Calculated properties

We ran r2SCAN+rVV10 on an SnS-type monolayer of SnTe (at +2% biaxial strain, in a form with the cell's two metals shifted opposite ways, on the polar form's lattice) (remark: not checked against measurements) and found that its energy relative to the polar form is 46.82 meV per 4-atom cell.